- hexagonal ordered Sn0.5Ge0.5 (P63/mmc, no. 194): RPBE (remark: doubtful: it includes the strain energy of another functional's geometry) ΔH_f 0.22 eV per atom
- antifluorite Rb2S (Fm-3m), -3% biaxial strain in the (001) plane: GGA-PBE calculated bandgap 2.05 eV